Calculations on WTe3 in Cmcm with rVV10 yield a volume of 27.0 Å³/atom. Calculations on BaSrRhGe in R3m, no. 160 with DFT (PBEsol) yield a formation energy of -0.51 eV/atom. With hybrid DFT (HSE06), we obtain for ordered Cd₀.₅Hg₀.₂₅Zn₀.₂₅S in Cm, no. 8 a volume of 24.2 Å³/atom. Calculations on Al6Si5 in R-3c (at 15 GPa) with hybrid DFT (HSE06) yield an electron effective mass of 0.21 m_e. Calculations on FeCo3Pd in P21/m with r2SCAN+rVV10 yield a density of states within about 0.2 eV of the Fermi level of 0.705 states/eV per atom, a spin polarisation near the Fermi level of -56.98 % and a largest spin moment on one atom of 3.105 μB. With DFT (r2SCAN), we obtain for MoRuIrO6 in P3m1 a magnetic moment of 0.22 μB/atom. Calculations on CuFeBi in P4/nmm, no. 129 ([001] axis strained by +1.6%, remaining dimensions unchanged) with DFT (LDA) yield a density of states within about 0.2 eV of the Fermi level of 0.482 states/eV per atom, a spin polarisation near the Fermi level of -13.65 %, a largest spin moment on one atom of 2.348 μB, an orbital moment of the most magnetic element of 0.122 μB, an energy relative to the unstrained cell of 1.418 meV/atom and a uniaxial stress, positive in tension of 1.753 GPa. Calculations on ordered Hf₂Te₀.₅S₀.₅ in P6̄m2, no. 187 (ordered, space group P6̄m2, 0% unlike pairs) with hybrid DFT (HSE06) yield a calculated band gap of 0.00 eV. With DFT (PBEsol), we obtain for Sc₃Ni₂Al in P4/mmm, no. 123 a lowest optical phonon at the zone centre (negative if imaginary) of 107.1 cm⁻¹. Calculations on tetragonal TiRh (-3% strain applied along the [001] axis) with hybrid DFT (HSE06) (remark: doubtful: the average over energy may be far from the value at the Fermi level itself, and can even change the other way) yield a density of states within about 0.2 eV of the Fermi level of 0.766 states/eV per atom. With SCAN, we obtain for Co₄N in Pm3̄m, no. 221 a magnetic moment of 1.32 μB/atom. Calculations on LaLuS₃ in Pnma, no. 62 with DFT (r2SCAN) yield a volume of 24.4 Å³/atom. With PET-MAD-S 1.6+D3(BJ) (machine-learned potential), we obtain for SrSnV₂O₈ in P3̄m1, no. 164 a volume of 15.3 Å³/atom. Calculations on AgCu5 in P2/m with MACE-MPA-0 (machine-learned potential) yield a volume of 13.1 Å³/atom. Calculations on Hf₃Au in P4/mmm, no. 123 with r2SCAN+rVV10 yield a density of states within about 0.2 eV of the Fermi level of 0.768 states/eV per atom and a mean Fermi velocity of 2.774 10⁵ m/s. Calculations on FeNb₂S₆ in Cm, no. 8 ([010] axis strained by +1.6%, remaining dimensions unchanged) with r2SCAN+D3(BJ) (remark: doubtful) yield a hole mass (harmonic mean over directions) of 2.212 m_e.